Simulation summary

| formula | system | theory | remark | result |
|---|---|---|---|---|
| HfO₂:(Gd,F) in the polar Pca2₁ phase, 3.12% cation-site Gd and 1.56% anion-site F | stress-free, one quasi-random Hf31GdO63F cell, uniform polarization reversal through the tetragonal structure | r2SCAN | not checked against measurements | switching barrier 81.6 meV per formula unit; energy of the reversed state relative to the start, with the dopants left in place 2.6 meV per formula unit; spontaneous polarization (half the charge switched along c) 50.2 μC/cm² |
| polar orthorhombic (Pca21) HfO₂ with Mg on 3.12% of the cation sites and compensating vacancies on 1.56% of the O sites | (001) film at +3% biaxial strain, one quasi-random Hf31MgO63 cell, uniform polarization reversal with the polar and spacer layers swapping roles | HSE06 on r2SCAN+rVV10 geometries | not checked against measurements; the path passes a structure below both polar states | switching barrier 7.0 meV per formula unit |
| wurtzite ZnO with Mg on 4.17% of the cation sites | stress-free, one quasi-random Zn46Mg2O48 cell, uniform polarization reversal through the layered hexagonal structure | r2SCAN | not checked against measurements | switching barrier 111.1 meV per formula unit; energy of the reversed state relative to the start, with the dopants left in place 0.0 meV per formula unit |
| Pca21-phase HfO₂ doped with 12.5% Al and 6.25% Ce (cation-site basis) and containing 3.12% compensating O vacancies (O-site basis) | stress-free, one quasi-random Hf26Al4Ce2O62 cell, uniform polarization reversal with the polar and spacer layers swapping roles | HSE06 on r2SCAN+rVV10 geometries | not checked against measurements | switching barrier 17.8 meV per formula unit |
| polar orthorhombic (Pca21) ZrO2 with Gd on 6.25% of the cation sites and compensating vacancies on 1.56% of the O sites | (001) film at +3% biaxial strain, one quasi-random Zr30Gd2O63 cell, uniform polarization reversal with oxygen crossing the cation planes, through Pbcm | PBEsol | not checked against measurements | switching barrier 154.8 meV per formula unit; energy of the reversed state relative to the start, with the dopants left in place 11.6 meV per formula unit; spontaneous polarization (half the charge switched along c) 71.4 μC/cm² |
| polar orthorhombic (Pca21) HfO₂ with Ni on 6.25% of the cation sites and compensating vacancies on 3.12% of the O sites | stress-free, one quasi-random Hf30Ni2O62 cell, lowest unconstrained path found for polarization reversal in 32 formula units | PBEsol | not checked against measurements; a structure wasn't relaxed in its final electronic state; an electronic state is unsure | switching barrier 29.1 meV per formula unit |
| HfO₂:Ti (Pca2₁, Ti on 6.25% of cation sites) | (001) film at -2% biaxial strain, one quasi-random Hf30Ti2O64 cell, uniform polarization reversal with the polar and spacer layers swapping roles | LDA | not checked against measurements | switching barrier 81.9 meV per formula unit; energy of the reversed state relative to the start, with the dopants left in place 0.0 meV per formula unit; spontaneous polarization (half the charge switched along c) 63.6 μC/cm² |
| polar orthorhombic (Pca21) HfO₂ with Al on 6.25% of the cation sites and Nb on 6.25% of the cation sites | stress-free, one quasi-random Hf28Al2Nb2O64 cell, uniform polarization reversal with the polar and spacer layers swapping roles | PBEsol | not checked against measurements | switching barrier 52.4 meV per formula unit; energy of the reversed state relative to the start, with the dopants left in place 9.1 meV per formula unit; spontaneous polarization (half the charge switched along c) 49.9 μC/cm² |